Simulation summary

Q: What does r2SCAN give for Fe4Te5 (P2/c)?
A: The maximum local magnetic moment is 3.19 Bohr magnetons, the magnetization is 0.00 T and the min(E_non-FM) − EFM is -256 meV per magnetic atom.

Q: What does Meep, on r2SCAN+rVV10 with the gap of HSE06 give for Ca2TeIBr (R3m) (gap: HSE06, wavelength: 193, period: 100, width: 30, height: 150)?
A: The wire-grid extinction ratio (ER) at λ = 193 nm is 36.1 dB and the WGP transmission T (λ = 193 nm) is 24 %.

Q: What does r2SCAN give for Sc5Tl2O2 (P4/mmm)?
A: The theoretical electronic band gap is 0.00 eV.

Task: estimate the r2SCAN+U+rVV10 result for NbVO5 (P2_1/c).
Answer: B0 37 GPa

Q: What does r2SCAN give for HfTaW2C (P4/mmm)?
A: The heat of formation is -0.33 eV atom⁻¹.

Task: estimate the phonons at Γ and the response to a field (r2SCAN+rVV10) result for SnGeSeS (Pmc2_1) (temperature: 900, bands: hse06, carriers: electrons, doping: 19).
Answer: relative permittivity εr (static, AMSET input) 28.7 and effective energy of the polar optical phonons 22 meV

Q: What does r2SCAN+rVV10 give for LiAgGa2S4 (I-4)?
A: The mean atomic volume is 20.5 Å³ per atom.

Task: estimate the r2SCAN result for a (100)-oriented surface of LaLuSc2O6 (Pmc2_1).
Answer: surface energy 1.33 J/m²

Task: estimate the r2SCAN+rVV10 result for vanadium ditelluride (C2/m).
Answer: density ρ 6.52 g/cm^3, decomposition energy (negative if stable) 101 meV per atom, cohesive energy 3.73 eV atom⁻¹ and total density of states (TDOS) at EF 0.48 per eV per atom

Q: What does r2SCAN give for LiSr2Ac3Al2Ta2O15 (R-3c)?
A: The mean atomic volume is 12.3 Å³ per atom.

Q: What does r2SCAN+U give for RhVO4 (Pc) (no spin)?
A: The heat of formation is -1.78 eV atom⁻¹.

Q: What does a learned potential, quasi-harmonic to first order, on a structure that the potential relaxed and DFT didn't give for PON (I41/a)?
A: The average linear thermal expansion coefficient at room temperature (machine-learning potential) is 6.9 10⁻⁶/K, the average Grüneisen parameter at room temperature from a machine-learning potential is 0.13, the thermal pressure coefficient αK_T at room temperature (MLIP) is 0.20 MPa/K, the a-axis CTE at room temperature (MLIP) is -2.8 10⁻⁶/K, the b-axis CTE at room temperature (ML potential) is -2.8 10⁻⁶/K and the coefficient of linear thermal expansion parallel to c at room temperature (machine learning force field) is 26.3 10⁻⁶/K.

Task: estimate the PBE0 result for SrHf15O31 (P1).
Answer: PBE0 band gap 5.55 eV

Q: What does r2SCAN+U give for CuHg3O4 (C2/c)?
A: The mean atomic volume is 15.5 Å³ per atom.

Q: What does HSE06 give for NaCoPtO4 (Pnma)?
A: The highest zone-centre vibrational wavenumber from HSE06, excluding the LO shift is 740 cm^-1, the HSE06 IIR of the most intense line is 752 km/mol per formula unit, the HSE06 total integrated infrared absorption intensity per unit volume is 43.27 km/mol per Å³, the relative contribution of the most intense peak to the total infrared intensity at the HSE06 level is 25 % and the wavenumber of the most intense infrared band calculated with HSE06 is 632 cm^-1.

Q: What does r2SCAN give for Sc2Tc3Si (R-3m)?
A: The mean atomic volume is 16.3 Å³ per atom.